{"compound": "(0001)-oriented β-Si3N4 covered by NH2 and NH species at respective areal densities of 6.0 and 6.0 per nm²", "system": "etch step (*N)2(*NH)SiF + H2O(g) → (*N)2SiF(OH)···*NH2 (H2O adding across the Si-N back bond (to *NH); biaxially strained by -2%), cell area 1.44 nm²", "method": "HSE06-D3(BJ)//r2SCAN+rVV10 with a ωB97M-V cluster correction", "remark": "not checked against measurements", "adsorption energy before reaction (negative if bound) [eV]": -0.42, "reaction energy (from the separated reactants to the product) [eV]": 0.70}
{"compound": "hydroxylated bixbyite In2O3(111) with 3.4 bridging OH/nm²", "system": "reaction O-InMe2* + H2O → O-InMe(OH)* + CH4 (co-reactant's ligand exchange; following O-H* + InMe3 → O-InMe2* + CH4; the grafted In is bonded to one O and one OH of the surface), 1.78 nm² supercell", "method": "r2SCAN+rVV10", "remark": "not checked against measurements", "adsorption energy before reaction (negative if bound) [eV]": -1.12, "reaction energy (from the separated reactants to the separated products) [eV]": -0.98, "reaction energy (from the separated reactants to the adsorbed products, before desorption) [eV]": -1.17, "desorption energy of the gaseous product [eV]": 0.19}
{"compound": "chlorinated (110) face of rutile-phase TiO2 carrying 2.6 terminally bound and 2.6 bridge-bonded chlorine atoms per nm²", "system": "etch step *TiCl + HCl(g) → *TiCl-Cl + H (on 1 O) (HCl splitting its H-Cl bond), 1.15 nm² supercell", "method": "RPBE//r2SCAN+rVV10", "remark": "not checked against measurements; includes the strain of a crowded layer; sensitive to the slab's thickness", "adsorption energy before reaction (negative if bound) [eV]": 0.17}
{"compound": "clean (001) surface of germanium with 2×1 periodicity", "system": "reaction SnH4(g) → SnH3* + H* (dissociative adsorption) at neighbouring atoms of two dimers in one row (bare Ge and bare Ge), 2.56 nm² supercell", "method": "r2SCAN+rVV10", "remark": "not checked against measurements", "adsorption energy before reaction (negative if bound) [eV]": -0.54, "reaction energy (from the separated reactants to the product) [eV]": -1.69}
{"compound": "amorphous SiO2 surface with 4.1 fluorine atoms per square nanometer", "system": "etch step (*O)2SiF2 + HF(g) → (*O)SiF3 + *OH (HF breaking the Si-O back bond), cleavage of the 1.61 Å bond of the Si initially coordinated by F at 1.56 and 1.58 Å and O at 1.60 and 1.61 Å, cell area 1.45 nm²", "method": "HSE06-D3(BJ)//r2SCAN+rVV10 with a ωB97M-V cluster correction", "remark": "not checked against measurements; one patch of a glass that a learned potential made; one site of one small amorphous model; the surface is metastable, as it has a lower form", "adsorption energy before reaction (negative if bound) [eV]": -0.23, "reaction energy (from the separated reactants to the product) [eV]": -0.34}
{"compound": "Si(100)-(2×1):F with one F on each dimer atom", "system": "etch step (*Si)2(*SiF)Si• + CHF3(g) → (*Si)2(*SiF)SiF + CHF2(g) (the dangling bond taking F from CHF3), 1.18 nm² supercell", "method": "HSE06-D3(BJ)//r2SCAN+rVV10 with a ωB97M-V cluster correction", "remark": "not checked against measurements", "adsorption energy before reaction (negative if bound) [eV]": -0.23, "reaction energy (from the separated reactants to the separated products) [eV]": -0.22, "reaction energy (from the separated reactants to the adsorbed products, before desorption) [eV]": -0.47, "desorption energy of the gaseous product [eV]": 0.25}
{"compound": "otherwise H-covered Si(001)-2×1", "system": "reaction SiH3CH3(g) → SiH3* + CH3* (dissociative adsorption; SiH3 goes to the Ge atom and CH3 to the Si atom) at neighbouring atoms of two dimers in one row (bare Si and bare Ge), 2.36 nm² cell", "method": "HSE06-D3(BJ)//r2SCAN+rVV10", "remark": "not checked against measurements", "adsorption energy before reaction (negative if bound) [eV]": -0.63, "reaction energy (from the separated reactants to the product) [eV]": -2.50}
{"compound": "H-terminated GaN(0001) apart from the reaction site", "system": "reaction AlCl3(g) + NH2* → NH(AlCl2)* + HCl(g) (exchange with a surface group; the two bonds swap partners) at a surface Ga atom, three out of four top-layer atoms carry H, as does an Ga next to the site, 1.05 nm² simulation cell", "method": "r2SCAN+rVV10", "remark": "not checked against measurements; the surface rearranged as it relaxed", "adsorption energy before reaction (negative if bound) [eV]": -2.72, "reaction energy (from the separated reactants to the separated products) [eV]": -0.46, "reaction energy (from the separated reactants to the adsorbed products, before desorption) [eV]": -0.72, "desorption energy of the gaseous product [eV]": 0.26}
{"compound": "fluorinated α-Al2O3 (0001) surface with an F coverage of 15.3 nm⁻²", "system": "ligand transfer F* + HCOOH → HCOO* + HF, which hands HCOO to a top Al atom (originally bonded to 3 O and 3 F), 1.37 nm² supercell", "method": "HSE06-D3(BJ)//r2SCAN+rVV10", "remark": "not checked against measurements", "adsorption energy before reaction (negative if bound) [eV]": -0.26}
{"compound": "clean monoclinic WO3(001)", "system": "reaction MoO2Cl2 → MoO2Cl* + Cl* (dissociative adsorption), 1.08 nm² supercell", "method": "r2SCAN+rVV10", "remark": "not checked against measurements", "adsorption energy before reaction (negative if bound) [eV]": -1.22, "reaction energy (from the separated reactants to the product) [eV]": -0.93}
{"compound": "NH2- and H-covered AlN(10-10), each outermost Al bearing one NH2 and each outermost N one H", "system": "reaction N-H* + AlBr3 → N-AlBr2* + HBr (first ligand exchange), 0.93 nm² supercell", "method": "rev-vdW-DF2//r2SCAN+rVV10", "remark": "not checked against measurements", "adsorption energy before reaction (negative if bound) [eV]": -2.16, "reaction energy (from the separated reactants to the separated products) [eV]": -0.93, "reaction energy (from the separated reactants to the separated products, at the best site found) [eV]": -1.37, "reaction energy (from the separated reactants to the adsorbed products, before desorption) [eV]": -2.23, "desorption energy of the gaseous product [eV]": 1.30}
{"compound": "4H-SiC(0001), with one F on each top Si atom", "system": "etch step (*C)3SiF + H(g) → (*C)2SiHF + *C• (H• breaking the Si-C back bond, from the Si side), 0.98 nm² cell", "method": "r2SCAN+rVV10", "remark": "not checked against measurements; on the hexagonally stacked one of this polytype's two terraces", "adsorption energy before reaction (negative if bound) [eV]": -0.04, "reaction energy (from the separated reactants to the product) [eV]": 0.79}
{"compound": "Cu(110) at zero adsorbate coverage", "system": "etch step CH3Cl(g) → CH3 (on 2 Cu) + Cl (on 2 Cu) (CH3Cl breaking its C-Cl bond), 1.08 nm² supercell", "method": "RPBE//r2SCAN+rVV10", "remark": "not checked against measurements", "adsorption energy before reaction (negative if bound) [eV]": 0.19, "reaction energy (from the separated reactants to the product) [eV]": -0.98}
{"compound": "H-capped InP(001)-2×2", "system": "reaction Mg(C5H5)2(g) + H* → MgC5H5* + C5H6(g) (exchange with a surface group; the molecule's C atom bonds to the surface group's H atom, and the rest of the molecule stays on the surface) at a surface P atom, one H adsorbed on each dimer, 1.39 nm² slab cell", "method": "ωB97M-V//r2SCAN+rVV10", "remark": "not checked against measurements", "adsorption energy before reaction (negative if bound) [eV]": -1.05, "reaction energy (from the separated reactants to the separated products) [eV]": 0.13, "reaction energy (from the separated reactants to the adsorbed products, before desorption) [eV]": -0.42, "desorption energy of the gaseous product [eV]": 0.55}
{"compound": "hydroxylated m-ZrO2(-111) with 4.5 bridging OH groups per nm²", "system": "reaction O-H* + SiH2(NEt2)2 → O-SiH2(NEt2)* + HNEt2 (first ligand exchange), 1.33 nm² supercell", "method": "rev-vdW-DF2//r2SCAN+rVV10", "remark": "not checked against measurements", "adsorption energy before reaction (negative if bound) [eV]": -1.47, "reaction energy (from the separated reactants to the separated products) [eV]": -0.37, "reaction energy (from the separated reactants to the separated products, at the best site found) [eV]": -1.21}
{"compound": "HfF4(100)", "system": "ligand transfer F* + B(CH3)3 → CH3* + BF(CH3)2, which hands CH3 to a top Hf atom (originally bonded to 6 F), 1.52 nm² cell", "method": "r2SCAN+rVV10", "remark": "not checked against measurements", "adsorption energy before reaction (negative if bound) [eV]": -0.42, "reaction energy (from the separated reactants to the separated products) [eV]": 0.70, "reaction energy (from the separated reactants to the adsorbed products, before desorption) [eV]": -0.18, "desorption energy of the gaseous product [eV]": 0.88}